First-principles data

With r²SCAN, we obtain for a neutral vacancy on the N sublattice (site 2 of 4) in α-Si₃N₄ [P31c] (supercell size: 28 atoms, chemical potential limit: Si-rich) (remark: doubtful: it includes the strain energy of another functional's geometry) an E_form of 4.00 eV.
Calculations on a neutral vacancy on the Hf sublattice in HfMo₂ [Fd3̄m] (supercell size: 24 atoms, chemical potential limit: Mo-rich) with PBEsol yield an E_form of 5.25 eV.
Calculations on a neutral Ta vacancy in TaAsO5 [P4/nmm] (28-atom cell, from the pure elements) with PBE yield an E_form of 18.49 eV.
Calculations on a neutral vacancy on the Nb sublattice (site 1 of 2) in ordered Ta₀.₅Nb₀.₅P [Cm] (24-atom host supercell, chemical potentials taken from the elemental phases) with PET-OMAD-S (machine-learned potential) yield an E_form of 3.75 eV.
Calculations on a neutral W vacancy (next to 6 S) in W2S3Se [R3m] (24-atom cell, from the pure elements) with r2SCAN+D3(BJ) yield an E_form of 6.52 eV.
Calculations on neutral interstitial S in ordered PtS₀.₅Se₁.₅ [P3̄m1] (36-atom host supercell, chemical potentials taken from the elemental phases) with r²SCAN (remark: doubtful: it includes the strain energy of another functional's geometry) yield an E_form of 2.16 eV.
Calculations on neutral H at an interstitial site in L12 Ag₃In [Pm3̄m] (supercell size: 32 atoms, chemical potential limit: In-rich) with LAK (remark: doubtful: it includes the strain energy of another functional's geometry) yield an E_form of 1.18 eV.
Calculations on neutral interstitial Al in AlN (supercell size: 48 atoms, chemical potential limit: Al-rich) with PBEsol yield an E_form of 9.35 eV.
With SCAN, we obtain for a neutral S interstitial in Ni3S4 [Fd-3m] (28-atom cell, S-rich) (remark: doubtful: it includes the strain energy of another functional's geometry) an E_form of 2.48 eV.
Calculations on a neutral vacancy on the C sublattice (site 2 of 5) in Ta₂Si₃C₅ [R3m] (40-atom host supercell, chemical potentials taken from the elemental phases) with PBEsol yield an E_form of 0.94 eV.
With BLYP, we obtain for a neutral N vacancy (next to 3 Al and 1 Sc) in ScAlN2 [P3m1] (36-atom cell, from the pure elements) (remark: doubtful: it includes the strain energy of another functional's geometry) an E_form of 4.81 eV.
Calculations on a neutral Si vacancy (site 1 of 3) in SnSi2Ge3 [Cm] (36-atom cell, from the pure elements) with PBE (remark: doubtful) yield an E_form of 1.54 eV.
Calculations on neutral Ga on the As site (next to 1 Al and 3 In) in In₂GaAlAs₄ [R3m] (32-atom host supercell, chemical potentials taken from the elemental phases) with MACE-MPA-0 (machine-learned potential) yield an E_form of 1.40 eV.
Calculations on a neutral vacancy on the Al sublattice (site 2 of 3) in ScAl₅N₆ [R3] (24-atom host supercell, chemical potentials taken from the elemental phases) with r²SCAN yield an E_form of 9.23 eV.
Calculations on a neutral vacancy on the S sublattice (next to 3 Ta) in TaMoS₂Se₂ [P3m1] (24-atom host supercell, chemical potentials taken from the elemental phases) with PBE+D3(BJ) yield an E_form of 3.38 eV.
Calculations on a neutral vacancy on the O sublattice (site 1 of 4) in Mg₅ZnO₆ [P6̄m2] (36-atom host supercell, chemical potentials taken from the elemental phases) with PBE yield an E_form of 6.33 eV.
Calculations on a neutral vacancy on the F sublattice (next to 6 Cs) in ordered Cs₀.₇₅Rb₀.₂₅F [Pm3̄m] (32-atom host supercell, chemical potentials taken from the elemental phases) with SevenNet-0 (machine-learned potential) yield an E_form of 3.60 eV.
Calculations on a neutral Ga-on-In antisite in InGaZnO4 [R3m] (28-atom cell, from the pure elements) with PBE+D3(BJ) (remark: doubtful: it includes the strain energy of another functional's geometry) yield an E_form of -0.49 eV.
With MACE-MPA-0 (machine-learned potential), we obtain for a neutral O vacancy (next to 3 Mg and 3 Zn) in Mg2ZnO3 [P-3m1] (24-atom cell, from the pure elements) an E_form of 5.66 eV.
With PBEsol, we obtain for a neutral H interstitial in Cr [Im-3m] (32-atom cell, from the pure elements) an E_form of 0.49 eV.
With PBEsol, we obtain for a neutral vacancy on the Si sublattice (next to 4 Si) in ordered Si₀.₅Ge₀.₅ [P3m1] (supercell size: 32 atoms, chemical potential limit: Ge-rich) an E_form of 3.11 eV.
With Tersoff (force field), we obtain for a neutral single vacancy in hexagonal-diamond Ge (biaxially strained by +1.2% in the (0001) plane, supercell of 36 atoms, pure-element chemical potentials) an E_form of 3.54 eV. Experiment gives Ge (Fd-3m) a vacancy formation energy of 2 eV (quenching).
Calculations on a neutral As vacancy (site 1 of 4) in Ga5PAs4 [Cm] (30-atom cell, from the pure elements) with PBEsol yield an E_form of 3.09 eV.
Calculations on a neutral In vacancy (site 2 of 2) in In2Ga2SSe3 [P3m1] (32-atom cell, from the pure elements) with PET-OMat-S (machine-learned potential) (remark: doubtful: it includes the strain energy of another functional's geometry) yield an E_form of 1.99 eV.